Computed values

| Compound | Symmetry | System | Functional | Remark | Result |
|---|---|---|---|---|---|
| conversion of one Mo(C6H6)2(g) with 12 HCOOH(g) to Mo(s), releasing 24 CO(g) and 18 H2(g) | - | - | RPBE//rev-vdW-DF2 | this method missed its lab check, putting depositions too far uphill | ΔE_el for the reaction 23.78 eV; Gibbs free energy of reaction at 200 °C and 1 bar partial pressure of each gas -0.48 eV; Gibbs free energy of reaction at 300 °C and 1 bar partial pressure of each gas -4.55 eV; Gibbs free energy of reaction at 400 °C and 1 bar partial pressure of each gas -8.64 eV |
| rutile TiO2 | P42/mnm | Os on Ti's site, net spin 0 μB at charge +4 and 1 μB at charge +3 | DFT-HSE06 | an unsure charge correction; depends on the cell's size; from an extrapolated curve; such barriers missed their lab check, and real ones can be far lower | classical electron capture barrier at charge +4 from the configuration coordinate diagram 1.29 eV |
| amorphous indium gallium zinc oxide with an atomic ratio of In:Ga:Zn = 1:4:1 | - | Ga atom (bonded to 4 O at 1.84 to 1.89 Å), pristine, quenched model 8 | HSE06 on r²SCAN geometries | such values missed their lab check; a learned potential made the glass | ⁷¹Ga quadrupolar coupling constant C_Q -18.3 MHz |
| β-ZrF4(100) with one added ZrF4 unit | - | ligand transfer F* + B(CH3)3 → CH3* + BF(CH3)2, which hands CH3 to the added Zr atom (originally bonded to 6 F), 1.54 nm² cell | r²SCAN+rVV10 | this method missed its lab check on barriers; a lower path may exist | activation energy from the adsorbed state 0.54 eV; transition-state energy relative to the separated reactants 0.19 eV; E_TS − E_products(ads) 0.05 eV; overall barrier height with desorption, max(E_j − E_i) for state j after state i 1.19 eV |
| zirconium orthosilicate (ZrSiO4) | I41/amd | hydrogen interstitial (H_i), spin magnetic moments of 0 and 1 μB in charge states +1 and 0, respectively | HISS | one charge is never the lowest (negative U); such values missed their lab check | ΔE_rel at q = +1, initial geometry q = 0 0.99 eV; electron–phonon coupling strength (Huang–Rhys factor) in charge state +1, from the geometry of charge state 0 16; effective phonon energy ħΩ in charge state +1, along the +1/0 configuration coordinate 55 meV; ΔE_rel at q = 0, initial geometry q = +1 0.96 eV; electron–phonon coupling strength (Huang–Rhys factor) in charge state 0, from the geometry of charge state +1 16; effective phonon energy ħΩ in charge state 0, along the +1/0 configuration coordinate 53 meV |
| hydroxylated monoclinic HfO2(-111), with 2.3 terminal OH and 2.3 bridging OH per nm² | - | surface Hf atom (bonded to 5 O, and to C of the adsorbate; 1.8 Å below the adsorbate-free surface's top heavy atom) beside intact adsorbed CF2, coverage 0.76 per nm² | HSE06 ΔSCF on r²SCAN+rVV10 geometries | its lab check passed, but had no case like this; its calibration, in a metal, may not carry over; at best metastable, as a reacted form is lower; a bond of the surface opens; less sure for a transition metal in a compound | Hf 4f7/2 core ionization energy (relative to the vacuum level of the surface with no adsorbate, calibrated using one experimental peak) 21.27 eV |
| the reaction CHCCHC* → CHCCH* + C* on Rh(100) | - | - | optB88-vdW//rev-vdW-DF2 | the same calculation in rev-vdW-DF2 missed its lab check | E_a from the adsorbed reactant 0.90 eV |
| BaF2(s) | Fm-3m | etch reaction BaF2(s) + 2 PMe3(g) → BaF2(PMe3)2(g) | RPBE//r²SCAN+rVV10 | only r2SCAN+rVV10 has a lab check's verdict | net reaction energy per atom removed 2.25 eV |
| TiO2:Dy,Ta (rutile, 1 Dy_Ti + 1 Ta_Ti in 16 f.u.) | - | minimum-energy configuration among those examined, no residual stress, sp. gr. Cm | r²SCAN+rVV10 | not checked against measurements; the rutile cell can't hold a distortion that may lower it | effective CN of Dy atoms 6; maximum displacement d_max of Dy from its ideal site 0.22 Å; mean distance between tantalum and its coordinating neighbours 1.979 Å; shortest bond distance involving tantalum 1.934 Å; effective CN of Ta atoms 6; maximum displacement d_max of Ta from its ideal site 0.05 Å |
| coherent epitaxial Si0.5Ge0.5 film on Si(001) | - | Ge atom (bonded to 1 Si at 2.40 Å and 2 Ge at 2.46 to 2.51 Å; 3.5 Å from the defect's centre; 3.2 Å into the Si0.5Ge0.5 from the interface) at a Ge vacancy (charge -2; 0.7 Å into the Si0.5Ge0.5 from the interface) in a stack | HSE06 ΔSCF | atoms' shifts narrowly missed their lab check; one small model of the interface | change in the same atom's Ge 2p binding energy on introducing the defect -0.95 eV |
| perovskite cell of 8 BaTiO3 units with 1 of its barium atoms replaced by lead | - | fully optimized at 0 GPa, R3m space group | r²SCAN+rVV10 | not checked against measurements | effective CN of Pb atoms 10.5; maximum displacement d_max of Pb from its ideal site 0.28 Å; mean distance between titanium and its coordinating neighbours 1.950 Å; shortest bond distance involving titanium 1.867 Å; effective CN of Ti atoms 5.2; maximum displacement d_max of Ti from its ideal site 0.22 Å |
| Si–Ge bond oxidation in SiH2(OH)-GeH3 (SiGe cluster model) by aqueous H2SO5 | - | 3 more explicit waters, c(etchant) = 1 mol/L, etchant preassembled, oxidation in multiple steps | ωB97M-V/C-PCM//B3LYP-D4 | this method missed its lab check | G(reactant complex) − G(separated reactants) at 25 °C 16.5 kJ/mol; relative Gibbs energy of the intermediate adduct (25 °C, separated reactants taken as zero) 43.9 kJ/mol; Gibbs energy of the second transition state relative to the separated reactants (Si-O forms, Ge-O forms, Si-Ge breaks, O-O breaks and H transfer, 25 °C) 101.2 kJ/mol; ΔG(separated reactants → product complex) at 25 °C -453.4 kJ/mol |